{"formula": "La₄PSbAs₂", "sg": "Cmmm", "case": "ε_biax = -2.25% in the (001) plane", "xc": "HSE06", "calculated band gap [eV]": 0.00}
{"formula": "LaTa3O9", "sg": "Pnma", "xc": "MACE-MPA-0+D3(BJ) (machine-learned potential)", "heat of formation [eV per atom]": -3.25}
{"formula": "C14H16N2S6", "sg": "P-1", "case": "at 4 GPa", "xc": "HSE06+D3(BJ)", "effective mass of electrons [m₀]": 1.30}
{"formula": "In₄AuAg", "sg": "Amm2", "xc": "r²SCAN", "mass density [g/cm³]": 9.153, "⟨dNN⟩ [Å]": 2.868, "cell parameter a [Å]": 13.11, "unit-cell parameter b [Å]": 6.956, "cell parameter along the c axis [Å]": 12.16}
{"formula": "MgCs₂Br₂Cl₂", "sg": "I4/mmm", "xc": "HSE06", "calculated band gap [eV]": 5.45}
{"formula": "Sn₄Ag", "sg": "Ccce", "xc": "r²SCAN", "minimum optical phonon frequency ω_min at the Γ point (imaginary modes negative) [cm⁻¹]": 24.84}
{"formula": "BaZrF6", "sg": "Fm-3m", "case": "-0.75% biaxial strain in the (110) plane", "xc": "PBEsol", "calculated direct band gap [eV]": 7.087}
{"formula": "Ge₆SnSi₃C₆", "sg": "Pm", "case": "ε_biax = +2% in the (001) plane", "xc": "r²SCAN", "remark": "doubtful: two programs disagree under PBEsol", "effective mass of electrons [m₀]": 0.31}